Simulation summary

Formula & Symmetry & Case & Theory & Result \\
\hline
CaCu$_2$Al$_2$ & I4/mmm & wavelength: 555, thickness: 10 & GGA-PBEsol & yellowness b* 13; chroma C* 13; share of sunlight that a flat surface absorbs 27 %; transmittance of daylight through a film 10 nm thick 34 %; width of the hyperbolic range of photon energy 0.00 eV; contrast of the reflectance between polarisations at 555 nm 5 points \\
ordered Cs$_{0.5}$Rb$_{0.5}$N$_3$ & P4/nbm & - & r2SCAN meta-GGA & highest vibration at Γ, without the longitudinal shift 2103 cm⁻¹; scattering efficiency of the strongest Raman line between 120 and 400 cm⁻¹ 516.5 10⁻⁹ per cm and steradian; scattering efficiency of all the Raman lines between 120 and 400 cm⁻¹, longitudinal ones aside 1026.3 10⁻⁹ per cm and steradian; share of the strongest Raman line between 120 and 400 cm⁻¹ in the spectrum's area 42 % \\
LiNiZrN$_2$ & P3m1 & - & PBEsol, harmonic & lowest optical phonon at Γ (negative if imaginary) by PBEsol 173 cm⁻¹; highest phonon at Γ without the LO shift by PBEsol 529 cm⁻¹; lowest phonon among the waves that double the cell (negative if imaginary) by PBEsol 70 cm⁻¹; most imaginary phonon (negative, or 0 if there is none) by PBEsol -88 cm⁻¹; top of the phonon spectrum by PBEsol 602 cm⁻¹ \\
Y$_3$NiGa$_5$ & P$\bar{6}$2m & - & r2SCAN meta-GGA & phonon-limited resistivity at 300 K along the best direction in r2SCAN 37.49 μΩ cm; ratio of the highest to the lowest resistivity by direction in r2SCAN 1.02; phonon-limited resistivity at 77 K by Ziman's formula in r2SCAN 5.79 μΩ cm; rise of the phonon-limited resistivity with temperature at 300 K in r2SCAN 0.36 % per K; Drude lifetime of the electrons at 300 K in r2SCAN 18.3 fs; plasma energy in r2SCAN 2.66 eV \\